DFT results

Within HSE06, Nb on Hf's site next to Sn on Hf's site in monoclinic HfO2 (space group P21/c) (in its lowest form at each charge) (remark: the supercell may bias an open shell's anisotropy; not checked against measurements) is found to have a slope of the formation energy with tensile biaxial strain in the (001) plane (charge -2, Fermi level at the valence band top) of -273 meV/% and a slope of the formation energy with tensile strain under uniaxial stress along [100] (charge -2, Fermi level at the valence band top) of -163 meV/%.

Within r²SCAN, a Ti–F defect pair (Ti_Hf–F_O) in hafnon (HfSiO4) (energetically preferred configuration in each charge state) (remark: the supercell may bias an open shell's anisotropy; not checked against measurements) is found to have a slope of the formation energy with tensile biaxial strain in the (001) plane (charge -1, Fermi level at the valence band top) of -115 meV/%, a slope of the formation energy with tensile strain under uniaxial stress along [100] (charge -1, Fermi level at the valence band top, minimum over orientations) of -88 meV/% and a slope of the formation energy with tensile strain under uniaxial stress along [100] (charge -1, Fermi level at the valence band top, maximum over orientations) of -21 meV/%.

A N–C defect pair (N_O–C_O) in α-Al2O3 (energetically preferred configuration in each charge state) was studied in r²SCAN (remark: the supercell may bias an open shell's anisotropy; not checked against measurements), where its slope of the formation energy with tensile biaxial strain in the (001) plane (charge 0) equals -213 meV/%, its slope of the formation energy with tensile strain under uniaxial stress along [100] (charge 0, minimum over orientations) equals -101 meV/% and its slope of the formation energy with tensile strain under uniaxial stress along [100] (charge 0, maximum over orientations) equals -48 meV/%.

Within DD-r2SCAN, an In–F defect pair (In_Sn–F_O) in rutile SnO2 (energetically preferred configuration in each charge state) (remark: the supercell may bias an open shell's anisotropy; not checked against measurements) is found to have a slope of the formation energy with tensile biaxial strain in the (001) plane (charge +1, Fermi level at the valence band top) of -78 meV/% and a slope of the formation energy with tensile strain under uniaxial stress along [100] (charge +1, Fermi level at the valence band top) of -15 meV/%.

Within DD-r2SCAN, Zn on In's site next to a vacancy of In in bixbyite In2O3 (space group Ia-3) (in its lowest form at each charge) (remark: the supercell may bias an open shell's anisotropy; not checked against measurements) is found to have a slope of the formation energy with tensile biaxial strain in the (001) plane (charge -1, Fermi level at the valence band top, minimum over orientations) of -19 meV/%, a slope of the formation energy with tensile biaxial strain in the (001) plane (charge -1, Fermi level at the valence band top, maximum over orientations) of 60 meV/%, a slope of the formation energy with tensile strain under uniaxial stress along [110] (charge -1, Fermi level at the valence band top, minimum over orientations) of -46 meV/% and a slope of the formation energy with tensile strain under uniaxial stress along [110] (charge -1, Fermi level at the valence band top, maximum over orientations) of 87 meV/%.

A Mg–C defect pair (Mg_Si–C_O) in quartz (SiO2) (space group P3221) (energetically preferred configuration in each charge state) was studied in HSE06 (remark: the supercell may bias an open shell's anisotropy; depends on the cell's size; not checked against measurements), where its slope of the formation energy with tensile biaxial strain in the (001) plane (charge -1, Fermi level at the valence band top) equals 86 meV/%, its slope of the formation energy with tensile strain under uniaxial stress along [100] (charge -1, Fermi level at the valence band top, minimum over orientations) equals -66 meV/% and its slope of the formation energy with tensile strain under uniaxial stress along [100] (charge -1, Fermi level at the valence band top, maximum over orientations) equals 139 meV/%.

C on O's site next to Ga on Zr's site in monoclinic ZrO2 (space group P21/c) (in its lowest form at each charge) was studied in DD-r2SCAN (remark: the supercell may bias an open shell's anisotropy; not checked against measurements), where its slope of the formation energy with tensile biaxial strain in the (001) plane (charge +2, Fermi level at the valence band top) equals -143 meV/% and its slope of the formation energy with tensile strain under uniaxial stress along [100] (charge +2, Fermi level at the valence band top) equals -50 meV/%.

A Li–Ca defect pair (Li_Ga–Ca_Ga) in beta-Ga2O3 (energetically preferred configuration in each charge state) was studied in r²SCAN (remark: the supercell may bias an open shell's anisotropy; not checked against measurements), where its slope of the formation energy with tensile biaxial strain in the (001) plane (charge -2, Fermi level at the valence band top) equals -267 meV/% and its slope of the formation energy with tensile strain under uniaxial stress along [100] (charge -2, Fermi level at the valence band top) equals -64 meV/%.

Within r²SCAN, a Si–Ca defect pair (Si_Y–Ca_Y) in cubic Y2O3 (space group Ia-3) (energetically preferred configuration in each charge state) (remark: the supercell may bias an open shell's anisotropy; not checked against measurements) is found to have a slope of the formation energy with tensile biaxial strain in the (001) plane (charge +1, Fermi level at the valence band top, minimum over orientations) of 51 meV/%, a slope of the formation energy with tensile biaxial strain in the (001) plane (charge +1, Fermi level at the valence band top, maximum over orientations) of 115 meV/%, a slope of the formation energy with tensile strain under uniaxial stress along [110] (charge +1, Fermi level at the valence band top, minimum over orientations) of 9 meV/% and a slope of the formation energy with tensile strain under uniaxial stress along [110] (charge +1, Fermi level at the valence band top, maximum over orientations) of 62 meV/%.

Within HSE06, a Hf–Ca defect pair (Hf_Al–Ca_La) in rhombohedral perovskite LaAlO3 (energetically preferred configuration in each charge state) (remark: rough, as the host's stress is far from linear; the supercell may bias an open shell's anisotropy; not checked against measurements) is found to have a slope of the formation energy with tensile biaxial strain in the (001) plane (charge +1, Fermi level at the valence band top) of -308 meV/%, a slope of the formation energy with tensile strain under uniaxial stress along [100] (charge +1, Fermi level at the valence band top, minimum over orientations) of -100 meV/% and a slope of the formation energy with tensile strain under uniaxial stress along [100] (charge +1, Fermi level at the valence band top, maximum over orientations) of -45 meV/%.

Zn substituting for Zr in rock salt ZrN was studied in r²SCAN (remark: not checked against measurements), where its slope of the formation energy with tensile biaxial strain in the (001) plane equals 66 meV/% and its slope of the formation energy with tensile strain under uniaxial stress along [100] equals 27 meV/%.

Within DD-r2SCAN, an Y–Y defect pair (Y_La–Y_La) in A-type La2O3 (energetically preferred configuration in each charge state) (remark: the supercell may bias an open shell's anisotropy; not checked against measurements) is found to have a slope of the formation energy with tensile biaxial strain in the (001) plane (charge -1, Fermi level at the valence band top) of 67 meV/%, a slope of the formation energy with tensile strain under uniaxial stress along [100] (charge -1, Fermi level at the valence band top, minimum over orientations) of 6 meV/% and a slope of the formation energy with tensile strain under uniaxial stress along [100] (charge -1, Fermi level at the valence band top, maximum over orientations) of 22 meV/%.